A Ga atom (bonded to 4 O; 3.86 Å from the defect) at interstitial H (charge -1; as H on metal; nearest metals Ga at 1.6 Å, Zn at 2.0 Å, Ga at 3.1 Å, Zn at 3.1 Å and Zn at 3.2 Å) in a-GaZnO (Ga:Zn = 5:1) was studied in r2SCAN (remark: not checked against measurements; a learned potential made the glass; usually not the lowest form at this charge; includes a lasting rearrangement of the glass; without the cell's charged background, about 0.2 eV higher per unit of positive charge; with the core hole its sign may differ), where its Ga 1s XPS binding energy shift (initial-state approximation) referenced to the mean of all Ga sites in the defect-free film equals -0.38 eV and its initial-state Ga 1s core-level binding energy shift relative to the same atom in the defect-free structure equals -0.14 eV.
Within LAK on r²SCAN geometries, an O atom (bonded to 2 In and 1 Ga; 2.84 Å from the defect) at an O vacancy holding one H (charge -1; as H on metal; the missing O was bonded to 4 In; nearest metals In at 2.0 Å, In at 2.1 Å, In at 2.3 Å, In at 2.4 Å and In at 3.8 Å) in a-InGaO (In:Ga = 1:1) (remark: such values missed their lab check; a learned potential made the glass; it may ionize in a larger cell; metals trap two of the electrons, and in HSE06 such forms are almost never as stable as charge +1) is found to have a nuclear quadrupole coupling constant C_Q of ¹⁷O of 4.66 MHz.
Within r²SCAN with a full core hole, an O atom (neighbours Ga at 1.86 Å (which has 5 O), Zn at 1.89 Å (5 O), Zn at 1.90 Å (4 O); 3.94 Å from the defect) at an O vacancy (charge +2; the missing O was bonded to 3 In and 1 Zn; nearest metals Zn at 2.0 Å, In at 2.2 Å, In at 2.6 Å, Zn at 2.8 Å and In at 3.2 Å) in amorphous In-Ga-Zn-O (In:Ga:Zn = 2:1:2) (remark: such values missed their lab check; a learned potential made the glass) is found to have a change in oxygen K-edge X-ray absorption onset energy from that of the same atom without the defect of 0.32 eV and an O K-edge NEXAFS centroid shift referenced to the same atom without the defect of 0.48 eV.
Within RPBE on rescaled rev-vdW-DF2 geometries, the surface-bound Cl atom on the Al-terminated Al3Ti(110) slab (1.4 × 10¹⁴ Cl atoms/cm², lowest-energy position) (remark: the same calculation in rev-vdW-DF2 missed its lab check on pure metals) is found to have a chemisorption energy of Cl relative to HCl(g) − ½ H2(g), negative if exothermic of -1.05 eV.
subsurface interstitial H under the Si/Ti-terminated Ti5Si3(0001) surface (2.1 H atoms/nm², most stable site up to 2.15 Å deep) was studied in rev-vdW-DF2, where its Δz of H from the topmost clean-surface atoms (positive outward) equals -1.34 Å, its d_min(H–Ti) equals 2.17 Å and its Bader charge on H equals -0.69 e.
Within PW6B95-D3(BJ)//ωB97X-D3(BJ), the pre-reactive complex in the gas-phase reaction of NbBr5 with (CH3)3CNH2 forming Nb((CH3)3CNH)Br4 and HBr (in the singlet electronic state) (remark: not checked against measurements) is found to have a H − H(separated reactants) at 298 K of -112.5 kJ/mol.
Within harmonic transition-state theory on rev-vdW-DF2, the reaction Co(cyclo[C(CHCH3)CHCHCHCH])* → Co* + cyclo[C(CHCH3)CHCHCHCH]* on Co/Si-terminated CoSi2(110) (remark: this method missed its lab check on barriers) is found to have a common logarithm of the rate constant of the back reaction in s⁻¹ per site, at 300 °C and unit coverages of 5.0.
The band of the Mo-C stretch of CH bonded to two C and Mo (mixed with the symmetric Mo-C stretch of CH bonded to two C and two Mo; one mode per cell) at the reacting site after the step C5H5* → C5H4* + H* (earlier: Cp is adsorbed alone) on bare Mo(110) (1.1 nm² cell) was studied in PBEsol (remark: not checked against measurements; the product may have lower forms), where its surface-normal component of the infrared intensity per cell equals 0.9 km/mol.